Computed values

crystal & symmetry & theory & remark & result \\
\hline
cubic HfCrRuAl & F$\bar{4}$3m & r2SCAN & - & Hill shear modulus 106.2 GPa; E$_{Hill}$ 263.4 GPa; single-crystal elastic constant C11 283.9 GPa; single-crystal elastic constant C12 111.2 GPa; single-crystal elastic constant C44 122.0 GPa; highest spin magnetic moment among all atomic sites 3.204 μB \\
tetragonal SrPt$_{2}$ZnGe & I$\bar{4}$m2 & PET-OMAD-S (machine-learned potential) & - & Hill shear modulus 21.69 GPa; E$_{Hill}$ 60.90 GPa; single-crystal elastic constant C11 142.9 GPa; single-crystal elastic constant C12 71.65 GPa; single-crystal elastic constant C13 96.84 GPa; single-crystal elastic constant C33 133.7 GPa \\
monoclinic Sr$_{5}$CaSSe$_{3}$Te$_{2}$ & Cm & SevenNet-0 (machine-learned potential) & - & Hill shear modulus 19.56 GPa; E$_{Hill}$ 49.99 GPa; frequency of the highest optical mode at Γ in the computed cell 194.1 cm⁻¹; ΔH$_{mix}$ relative to Ca$_{6}$SSe$_{3}$Te$_{2}$ (C2/m) and Sr$_{6}$SSe$_{3}$Te$_{2}$ (C2/m) 10.75 meV/atom; ν$_{VRH}$ 0.278; speed of sound (longitudinal, polycrystalline) 3.848 km s⁻¹ \\
triclinic Li$_{2}$Sn$_{3}$PbCl$_{10}$ & P1 & MACE-MPA-0 (machine-learned potential) & - & Hill shear modulus 4.26 GPa; E$_{Hill}$ 11.06 GPa; frequency of the highest optical mode at Γ in the computed cell 308.7 cm⁻¹; ν$_{VRH}$ 0.299; speed of sound (longitudinal, polycrystalline) 2.158 km s⁻¹; speed of sound (shear waves, polycrystal) 1.155 km s⁻¹ \\
orthorhombic Ag$_{2}$CuAl$_{4}$ & Imm2 & EAM (force field) & - & Hill shear modulus 34.18 GPa; E$_{Hill}$ 92.95 GPa; ν$_{VRH}$ 0.360; speed of sound (longitudinal, polycrystalline) 5.231 km s⁻¹; speed of sound (shear waves, polycrystal) 2.448 km s⁻¹; θ$_{D}$ from the mean sound velocity 324.9 K \\
tetragonal BaSr$_{3}$Rh$_{4}$Co$_{4}$Sn$_{8}$ & I4mm & PET-OMat-S (machine-learned potential) & - & Hill shear modulus 28.68 GPa; E$_{Hill}$ 76.66 GPa; frequency of the highest optical mode at Γ in the computed cell 221.7 cm⁻¹; ΔH$_{mix}$ relative to BaRhCoSn$_{2}$ (P4/nmm) and SrRhCoSn$_{2}$ (P4/nmm) 1.761 meV/atom; ν$_{VRH}$ 0.336; speed of sound (longitudinal, polycrystalline) 3.924 km s⁻¹ \\
monoclinic K$_{2}$C$_{4}$N$_{4}$IBr & C2/m & r2SCAN & - & Hill shear modulus 4.09 GPa; E$_{Hill}$ 11.12 GPa; ν$_{VRH}$ 0.358; speed of sound (longitudinal, polycrystalline) 2.888 km s⁻¹; speed of sound (shear waves, polycrystal) 1.359 km s⁻¹; θ$_{D}$ from the mean sound velocity 157.3 K \\
hexagonal Zr$_{3}$Ti$_{3}$CoS$_{2}$ & P$\bar{6}$2m & MACE-MPA-0 (machine-learned potential) & - & Hill shear modulus 59.98 GPa; E$_{Hill}$ 159.0 GPa; single-crystal elastic constant C11 207.4 GPa; single-crystal elastic constant C12 105.1 GPa; single-crystal elastic constant C13 127.7 GPa; single-crystal elastic constant C33 244.9 GPa \\
monoclinic CsVS$_{2}$ & C2/c & PET-OMat-S (machine-learned potential) & - & Hill shear modulus 6.07 GPa; E$_{Hill}$ 16.10 GPa; ν$_{VRH}$ 0.327; speed of sound (longitudinal, polycrystalline) 2.694 km s⁻¹; speed of sound (shear waves, polycrystal) 1.367 km s⁻¹; θ$_{D}$ from the mean sound velocity 144.1 K \\
monoclinic TaTiCo$_{4}$Al$_{10}$ & C2/m & EAM (force field) & - & Hill shear modulus 43.70 GPa; E$_{Hill}$ 116.0 GPa; frequency of the highest optical mode at Γ in the computed cell 349.5 cm⁻¹; ν$_{VRH}$ 0.327; speed of sound (longitudinal, polycrystalline) 5.803 km s⁻¹; speed of sound (shear waves, polycrystal) 2.945 km s⁻¹ \\
In8Se7S & R3m & MACE-MPA-0+D3(BJ) (machine-learned potential) & - & Hill shear modulus 14.77 GPa; E$_{Hill}$ 38.08 GPa; frequency of the highest optical mode at Γ in the computed cell 264.4 cm⁻¹; ΔH$_{mix}$ relative to InS (R$\bar{3}$m) and InSe (R$\bar{3}$m) 2.844 meV/atom; ν$_{VRH}$ 0.289 \\
Ni3Fe2Cu3 & Cmmm & PET-OMat-S (machine-learned potential) & - & Hill shear modulus 64.24 GPa; E$_{Hill}$ 170.0 GPa; frequency of the highest optical mode at Γ in the computed cell 270.4 cm⁻¹; ν$_{VRH}$ 0.323; speed of sound (longitudinal, polycrystalline) 5.324 km s⁻¹; speed of sound (shear waves, polycrystal) 2.722 km s⁻¹ \\
In4SeS3 & P1 & SevenNet-0+D3(BJ) (machine-learned potential) & doubtful: it relaxed to a cell whose proportions differ from the given one's by over 8% & Hill shear modulus 11.47 GPa; E$_{Hill}$ 31.10 GPa; frequency of the highest optical mode at Γ in the computed cell 282.2 cm⁻¹; ΔH$_{mix}$ relative to InSe (C2/m) and InS (C2/m) 1.968 meV/atom; ν$_{VRH}$ 0.355 \\
In4PAs3 & Pmn21 & PET-MAD-S 1.6 (machine-learned potential) & - & Hill shear modulus 25.38 GPa; E$_{Hill}$ 66.40 GPa; ν$_{VRH}$ 0.308; H$_{V}$ (empirical estimate) 3.832 GPa; speed of sound (longitudinal, polycrystalline) 4.133 km s⁻¹; speed of sound (shear waves, polycrystal) 2.177 km s⁻¹ \\
cubic Ra$_{2}$LuSbO$_{6}$ & Fm$\bar{3}$m & PET-MAD-S 1.6 (machine-learned potential) & - & Hill shear modulus 85.83 GPa; E$_{Hill}$ 208.2 GPa; single-crystal elastic constant C11 244.3 GPa; single-crystal elastic constant C12 58.94 GPa; single-crystal elastic constant C44 81.54 GPa; ν$_{VRH}$ 0.213 \\
orthorhombic Cu$_{4}$ZnCdPb$_{2}$Te$_{8}$ & Amm2 & PET-OMat-S (machine-learned potential) & - & Hill shear modulus 13.52 GPa; E$_{Hill}$ 36.65 GPa; frequency of the highest optical mode at Γ in the computed cell 175.7 cm⁻¹; ΔH$_{mix}$ relative to Cu$_{2}$CdPbTe$_{4}$ (I$\bar{4}$2m) and Cu$_{2}$ZnPbTe$_{4}$ (I$\bar{4}$2m) 1.581 meV/atom; ν$_{VRH}$ 0.355; speed of sound (longitudinal, polycrystalline) 3.107 km s⁻¹ \\
BaSr2TiAl2O9 & P-3m1 & MACE-MPA-0 (machine-learned potential) & - & Hill shear modulus 78.71 GPa; E$_{Hill}$ 202.2 GPa; single-crystal elastic constant C11 261.9 GPa; single-crystal elastic constant C12 105.2 GPa; single-crystal elastic constant C13 101.7 GPa; single-crystal elastic constant C33 268.3 GPa \\
monoclinic NaMg$_{2}$AlSeS$_{3}$ & Cm & r2SCAN & - & Hill shear modulus 15.88 GPa; E$_{Hill}$ 42.93 GPa; ν$_{VRH}$ 0.352; speed of sound (longitudinal, polycrystalline) 5.368 km s⁻¹; speed of sound (shear waves, polycrystal) 2.566 km s⁻¹; θ$_{D}$ from the mean sound velocity 299.7 K \\
cubic NiAl$_{2}$O$_{4}$ (nickel aluminate) & Fd$\bar{3}$m & PET-OMat-S (machine-learned potential) & - & Hill shear modulus 76.10 GPa; E$_{Hill}$ 200.9 GPa; single-crystal elastic constant C11 246.1 GPa; single-crystal elastic constant C12 155.9 GPa; single-crystal elastic constant C44 108.1 GPa; ν$_{VRH}$ 0.320 \\
SnGe3STe3 & Pm & PBEsol & - & Hill shear modulus 27.74 GPa; E$_{Hill}$ 68.30 GPa; ν$_{VRH}$ 0.231; speed of sound (longitudinal, polycrystalline) 3.638 km s⁻¹; speed of sound (shear waves, polycrystal) 2.151 km s⁻¹; θ$_{D}$ from the mean sound velocity 239.4 K \\
tetragonal Pb$_{4}$SSe$_{2}$Te & P4/mmm & SevenNet-0 (machine-learned potential) & - & Hill shear modulus 18.08 GPa; E$_{Hill}$ 47.30 GPa; single-crystal elastic constant C11 62.50 GPa; single-crystal elastic constant C12 43.90 GPa; single-crystal elastic constant C13 13.75 GPa; single-crystal elastic constant C33 102.2 GPa \\
orthorhombic In$_{2}$Ag$_{2}$Au$_{2}$BiSb & Amm2 & PET-OMAD-S (machine-learned potential) & - & Hill shear modulus 18.49 GPa; E$_{Hill}$ 51.34 GPa; frequency of the highest optical mode at Γ in the computed cell 150.1 cm⁻¹; ν$_{VRH}$ 0.388; speed of sound (longitudinal, polycrystalline) 3.003 km s⁻¹; speed of sound (shear waves, polycrystal) 1.283 km s⁻¹ \\
LaY5Ir2O14 & C2/m & SevenNet-0 (machine-learned potential) & - & Hill shear modulus 63.71 GPa; E$_{Hill}$ 166.0 GPa; frequency of the highest optical mode at Γ in the computed cell 643.5 cm⁻¹; ν$_{VRH}$ 0.303; speed of sound (longitudinal, polycrystalline) 5.791 km s⁻¹; speed of sound (shear waves, polycrystal) 3.079 km s⁻¹ \\
rhombohedral Sc$_{2}$InS & R$\bar{3}$m & MACE-MPA-0 (machine-learned potential) & - & Hill shear modulus 42.49 GPa; E$_{Hill}$ 107.5 GPa; single-crystal elastic constant C11 127.0 GPa; single-crystal elastic constant C12 42.13 GPa; single-crystal elastic constant C13 52.75 GPa; single-crystal elastic constant C33 137.8 GPa \\